Formula & Symmetry & System & Method & Result \\
\hline
In5AlAs2Sb4 & P3m1 & +1% biaxial strain in the (0001) plane & r2SCAN & lattice parameter along the a axis 4.530 Å; cell length c 21.88 Å; density 5.288 g/cm^3; mean nearest-neighbour distance 2.715 Å; d$_{min}$(Al–first shell) 2.452 Å; longest Al bond length in the first coordination shell 2.688 Å \\
YAsSe$_{4}$ & No. 2 & at 0.5 GPa & HSE06+D3(BJ) & lowest zone-center optical phonon frequency (negative if imaginary) 55.78 cm^-1 \\